First-principles data

Formula & Symmetry & Functional & vL (polycrystal) [km/s] & Polycrystalline shear wave velocity [km/s] & Debye temperature (elastic) [K] & experiment \\
\hline
NaSr4B3N6 & Im-3m & r²SCAN & 6.018 & 3.402 & 453.9 & - \\
Ga3BP4 & Amm2, orthorhombic & r²SCAN & 6.473 & 3.650 & 453.4 & - \\
half-Heusler CoTiAs & - & HSE & 6.803 & 3.846 & 527.5 & - \\
Cu2NiCo & R3m, rhombohedral & GGA-PBEsol & 5.694 & 2.952 & 444.5 & - \\
K3NaAg2SbBi & Pm, monoclinic & GGA-PBEsol & 2.686 & 1.460 & 152.6 & - \\
InAl3PSb3 & Pm, monoclinic & PET-OMat-S (machine-learned potential) & 4.499 & 2.517 & 271.1 & - \\
Al2In2BAs3P2 & Cm, monoclinic & PET-OMat-S+D3(BJ) (machine-learned potential) & 5.283 & 2.910 & 347.8 & - \\
Nb & Im-3m & PET-OMAD-S (machine-learned potential) & 4.486 & 1.589 & 206.8 & longitudinal speed of sound 5100 m/s (bcc, 293 K), transverse speed of sound 2100 m/s (bcc), Debye temperature 277 K (from elastic constants, T to 0 K) \\